Simulation summary

Formula & Space group & Functional & Result \\
\hline
Co2Pd7Te6 & C2 & r2SCAN meta-GGA & mass per unit volume 8.56 g/cm^3; decomposition energy (negative if stable) 67 meV per atom; crystal binding energy relative to isolated atoms 3.72 eV atom⁻¹; density of states at the Fermi energy 0.38 per eV per atom \\
ScIn5S4 & Pm & r2SCAN+rVV10 & net spin moment 0.00 μB/atom \\